Simulation summary

Crystal; Case; Theory; Remark; Result
an interstitial H2 molecule in amorphous InGaZnO4; mean over sites beside voids, Fermi level at the conduction band minimum, against H2 gas; HSE06 (relaxed in HSE06); "a learned potential made the glass; not checked against measurements"; formation energy (charge 0, where H2 stays whole) 0.20 eV
SiSiSi on Mo(321); -; optB88-vdW//rev-vdW-DF2; "the same calculation in rev-vdW-DF2 missed its lab check; an adsorbate's atoms are at most weakly bonded to each other"; formation energy (against SiH4(g) and H2(g)) -4.58 eV